First-principles data

Calculations on a Co₂Pt(110) slab (space group I4/mmm) (t_film = 7.4 Å) with HSE06 yield a computed band gap Eg of 0.0 eV. Calculations on HfNb₅B₄ (space group P4/m) with HSE06 yield a computed band gap Eg of 0.0 eV. With HSE06, we obtain for a KHoS₂(112̄0) slab (space group R3̄m) (t_film = 8.0 Å) (remark: not the ground state; doubtful) a computed band gap Eg of 3.4 eV. With HSE06, we obtain for LaYMn2Al6 (space group Fm-3m) a computed band gap Eg of 0.0 eV. With HSE06, we obtain for ordered Mg₀.₇₅Zn₀.₂₅Se₀.₁₂₅S₀.₆₂₅Te₀.₂₅ (space group Fmm2) a computed band gap Eg of 2.3 eV. Calculations on a sheet of ScHf3Te8 (space group C2/m) (2 layers) with r²SCAN+D3(BJ) yield a computed band gap Eg of 0.0 eV. With PBEsol, we obtain for NiCuAl2 (space group R3m) a computed band gap Eg of 0.0 eV. With PBEsol, we obtain for the (100) surface of RbO2F2 (space group C2/m) (10.0 Å film) a computed band gap Eg of 0.0 eV. With HSE06, we obtain for a (111) film of Hf2Co6B (about 9 Å thick (on the ordered crystal's own axes), with Ir for the outermost Co) a computed band gap Eg of 0.0 eV. Calculations on NaTlO₂ (space group I4₁/amd) with GAM yield a computed band gap Eg of 0.9 eV. With HISS, we obtain for a Zr₂CoGe(100) slab (space group P2₁/m) (t_film = 10.1 Å) a computed band gap Eg of 0.0 eV. Calculations on a CaRuGa₂(112̄0) slab (space group R3̄m) (t_film = 8.4 Å) with r2SCAN yield a computed band gap Eg of 0.0 eV.